GGA-PBEsol gives trigonal O6PbPtW in P312 (remark: doubtful: two programs disagree under PBEsol) an ε(0) of 27.2.

r²SCAN gives monoclinic Al3GaO8Si in Cm an ε(0) of 9.0.

r2SCAN+D3(BJ)-ATM gives hexagonal HgO2Sr in P6_3/mmc (constrained to the CaHgO2 lattice) an ε(0) of 6.4.

GGA-PBEsol gives BaS3 in P-421m an ε(0) of 12.6.

GGA-PBEsol predicts that R-Nb2O5 (+3.6% [010]/[001] shear strain) has an ε(0) of 24.8. Measurements on unstrained Nb2O5 (amorphous) find a static permittivity of 41.4 (ac value).

GGA-PBEsol predicts that monoclinic ordered Mg0.5Zn0.5S0.25Te0.75 in Cm (remark: doubtful) has an ε(0) of 9.8.

GGA-PBEsol gives K2NiF4-type Ba2O4Zr ((001) in-plane biaxial strain of -4.5%) an ε(0) of 38.5.

GGA-PBEsol gives Ga5NP4 in I-4 an ε(0) of 13.5.

GGA-PBEsol gives Cs4ZnP2 in R-3m (+1.6% biaxial strain in the (0001) plane, other dimensions held) (remark: doubtful) an ε(0) of 9.9.

GGA-PBEsol predicts that hexagonal CuLa3Se7Sn in P6_3 ((0001) in-plane biaxial strain of +2.4%) has an ε(0) of 18.5.

GGA-PBEsol gives tetragonal Cd2SiTe4 in I-42m an ε(0) of 11.5.

GGA-PBEsol predicts that rhombohedral BaO3Sr3 in R3m (remark: doubtful) has an ε(0) of 18.5.

r²SCAN gives monoclinic MgSSeTeZn2 in C2 an ε(0) of 8.9.

GGA-PBEsol predicts that rhombohedral CaO3Ti in R-3 (constrained to the CaZrO3 lattice) has an ε(0) of 29.5. In experiments on unstrained CaO3Ti (perovskite), the static permittivity is 170 (ceramic, microwave, about 7 GHz).

GGA-PBEsol predicts that trigonal ordered Mg0.25Cd0.5Zn0.25Se in P3m1 (remark: doubtful) has an ε(0) of 9.9.

GGA-PBEsol gives CsK3RbF5 in Cm an ε(0) of 7.7.

r2SCAN+D3(BJ)-ATM gives tetragonal AlP in P4_2/mnm (+3% biaxial strain parallel to (100), zero out-of-plane strain) an ε(0) of 9.6. In experiments on unstrained AlP (zincblende, F-43m), the static permittivity is 9.8 (298 K).

GGA-PBEsol gives trigonal SeZn in P3m1 ((0001) in-plane biaxial strain of +1%) (remark: doubtful) an ε(0) of 10.3. Measurements on unstrained SeZn (F-43m) find a static permittivity of 9.2 (300 K).

GGA-PBEsol gives K2MgCl2I2 in I4/mmm an ε(0) of 8.1.

r²SCAN gives RbHgInBr6 in P312 an ε(0) of 8.8.

GGA-PBEsol gives half-Heusler BiRhZr (remark: doubtful) an ε(0) of 25.5.

GGA-PBEsol predicts that tetragonal HgKRbTe in I-4m2 has an ε(0) of 14.6.

GGA-PBEsol gives orthorhombic AuCl3Rb4 in Cmmm an ε(0) of 5.8.

PBEsol+D4 predicts that ceria (CeO2) in Fm-3m has an ε(0) of 27.8. Experiment gives CeO2 (Fm-3m) a static permittivity of 26 (bulk).